First-principles data

Formula  Symmetry  Case  Theory  Remark  Result
sudburyite (PdSb)  P63/mmc  (11-20) surface, 12.3 Å film  PBEsol  -  density of states within about 0.2 eV of the Fermi energy 0.488 states/eV per atom
trigonal CuZnSSe  P3m1  -  PBE+D4  -  density of states within about 0.2 eV of the Fermi energy 0.485 states/eV per atom; average Fermi velocity 3.851 10⁵ m/s
3R-Nb2CS2  -  isolated sheet, 3L  optB88-vdW  -  density of states within about 0.2 eV of the Fermi energy 0.309 states/eV per atom
bcc indium  -  (110)-oriented surface, 8.1 Å slab  PBE  doubtful  density of states within about 0.2 eV of the Fermi energy 0.545 states/eV per atom
PdNiSi2  Pmmn  (010) surface, 8.2 Å film  r²SCAN  -  density of states within about 0.2 eV of the Fermi energy 0.297 states/eV per atom
tetragonal CoCuAl2  P4/mmm  -  PBE  -  density of states within about 0.2 eV of the Fermi energy 0.362 states/eV per atom; average Fermi velocity 5.829 10⁵ m/s; spin polarisation near the Fermi level 3.75 %; Hill-averaged shear modulus GH 71.55 GPa; polycrystalline Young's modulus (Hill) 183.8 GPa; C11 209.7 GPa
hexagonal close-packed yttrium  -  -  PBE  -  density of states within about 0.2 eV of the Fermi energy 1.942 states/eV per atom
cubic KIn3  Fm-3m  (110)-oriented surface, 10.7 Å slab  PBE  doubtful  density of states within about 0.2 eV of the Fermi energy 0.482 states/eV per atom
titanium monosulfide  -  (10-10)-oriented film, approximately 8 Å thick  revPBE  -  density of states within about 0.2 eV of the Fermi energy 1.175 states/eV per atom
tetragonal LaRu2P2  I4/mmm  -  PBE  -  density of states within about 0.2 eV of the Fermi energy 0.537 states/eV per atom
trigonal Al2Cu  P-3m1  (0001)-oriented surface, 6.2 Å slab  PBE  doubtful  density of states within about 0.2 eV of the Fermi energy 0.399 states/eV per atom
rhombohedral W3Mo  R-3m  -  PBE  -  density of states within about 0.2 eV of the Fermi energy 0.496 states/eV per atom; average Fermi velocity 7.542 10⁵ m/s
orthorhombic NbIrGe  Pnma  (001)-oriented surface, 14.9 Å slab  PBE  -  density of states within about 0.2 eV of the Fermi energy 0.627 states/eV per atom
Ta2MoReS8  Cm  sheet, 1 layer  PBE+D3(BJ)  -  density of states within about 0.2 eV of the Fermi energy 0.355 states/eV per atom
orthorhombic TaMo  Cmmm  (100)-oriented surface, 9.6 Å slab  PBE  -  density of states within about 0.2 eV of the Fermi energy 1.214 states/eV per atom
tetragonal NiAgCu2  I-4m2  -  LDA  -  density of states within about 0.2 eV of the Fermi energy 0.475 states/eV per atom; average Fermi velocity 5.766 10⁵ m/s
cubic diruthenium phosphide  Fm-3m  -  LDA  -  density of states within about 0.2 eV of the Fermi energy 1.254 states/eV per atom; average Fermi velocity 4.946 10⁵ m/s
tungsten mononitride  -  (10-10)-oriented film, approx. thickness 8 Å, Ta instead of the outermost W  r²SCAN  -  density of states within about 0.2 eV of the Fermi energy 0.603 states/eV per atom
TaW  -  (100)-oriented film, approximately 8 Å thick  LDA  -  density of states within about 0.2 eV of the Fermi energy 1.005 states/eV per atom
palladium  -  (111)-oriented surface, 11.4 Å slab  PBE  -  density of states within about 0.2 eV of the Fermi energy 2.312 states/eV per atom
orthorhombic Zr2SiGe  Pmn21  -  PBE  -  density of states within about 0.2 eV of the Fermi energy 0.237 states/eV per atom
monoclinic Ni3In2Bi2  C2/m  -  r²SCAN  -  density of states within about 0.2 eV of the Fermi energy 0.471 states/eV per atom
rhombohedral ZrTiGe2  R-3m  -  revPBE  -  density of states within about 0.2 eV of the Fermi energy 0.264 states/eV per atom; average Fermi velocity 3.754 10⁵ m/s
HfC  -  (110) film, about 14 Å thick  LDA  doubtful  density of states within about 0.2 eV of the Fermi energy 0.316 states/eV per atom